First-principles data

OH-terminated amorphous SiO$_{2}$ (4.1 OH nm⁻²), reaction Ru(dmbd)(CO)3 → Ru(dmbd)(CO)2* + CO (Ru(dmbd)(CO)3 = tricarbonyl(2,3-dimethylbutadiene)ruthenium) at a full inhibitor layer of butylphosphonic acid (bound by BuPO3H2 + OH* → PC4H10O3* + H2O; 3.4 per nm²), 1.45 nm² supercell
functional: optB88-vdW//r2SCAN+rVV10
remark: not checked against measurements; from a constrained structure, not a true saddle; one patch of a glass that a learned potential made; the slab has a lower form
E$_{TS}$ relative to the separated reactants: 4.33 eV
transition-state energy relative to the adsorbed state: 5.34 eV